Computed values

| Formula | Space group | Case | Theory | Remark | Result |
|---|---|---|---|---|---|
| tetragonal Al2S3 | I41md, no. 109 | - | r²SCAN | - | V/N 24.0 Å³/atom |
| hcp Cd | - | P = 1.5 GPa | PBEsol | doubtful: two programs disagree under PBEsol; without LO-TO splitting | highest optical phonon frequency at Γ 103 cm-1 |
| ScZrIr2 | Fm-3m | - | PBEsol | - | V/N 16.9 Å³/atom |
| rhombohedral RbRhTe2 | R-3m, no. 166 | - | HSE06 | - | computed minimum direct energy gap 1.263 eV |
| trigonal Cd4Zn2STe5 | P3m1, no. 156 | - | HSE06 | - | computed minimum direct energy gap 1.032 eV; directional harmonic mean hole mass ⟨1/mh*⟩⁻¹ 0.279 m_e |
| MgScRhSn | F-43m | - | HSE06 | - | formation energy -0.60 eV/atom |
| rhombohedral GeSb2Se2Te2 | R-3m, no. 166 | - | HSE06 | - | C33 66.72 GPa; C44 51.25 GPa; Poisson's ratio (Voigt–Reuss–Hill average) 0.217; polycrystalline longitudinal sound velocity 3.857 km s⁻¹; shear sound speed (polycrystalline) 2.319 km s⁻¹; Debye temperature derived from elastic moduli 254.6 K |
| rhombohedral Na2Li2BaP2 | R-3m, no. 166 | - | r2SCAN+D3(BJ)-ATM | - | directional harmonic mean hole mass ⟨1/mh*⟩⁻¹ 0.545 m_e |
| monoclinic ordered Ba0.25Sr0.5Ca0.25Se0.25S0.75 | Pm, no. 6 | - | optB88-vdW | - | directional harmonic mean hole mass ⟨1/mh*⟩⁻¹ 0.496 m_e; mixing enthalpy with respect to P2/m BaSr2CaSe4 and P2/m BaSr2CaS4 11.28 meV/atom |
| orthorhombic Y2ZrNiCu2Al3 | Amm2, no. 38 | - | SevenNet-l3i5 (machine-learned potential) | - | formation energy -0.52 eV/atom |
| trigonal Zn2CuAl3 | P-3m1, no. 164 | - | PBEsol | - | min. optical phonon freq. at Γ (imag. as negative) 59.71 cm-1 |
| tetragonal Fr5CuO2Se | P4/mmm, no. 123 | - | r²SCAN | doubtful | directional harmonic mean hole mass ⟨1/mh*⟩⁻¹ 2.254 m_e |
| YAu | Cmcm | - | PBEsol | - | min. optical phonon freq. at Γ (imag. as negative) 70.88 cm-1 |
| cubic CdLa3O | Pm-3m, no. 221 | +1% [110] uniaxial strain | r²SCAN | doubtful | mean density of states in a window of roughly ±0.2 eV centred on EF 0.625 states/eV per atom |
| defect chalcopyrite ZnIn2Te4 | - | - | PBEsol | - | formation energy -0.32 eV/atom |
| tetragonal LuTaO4 | I41/a, no. 88 | - | PBEsol | doubtful: two programs disagree under PBEsol | formation energy -3.28 eV/atom |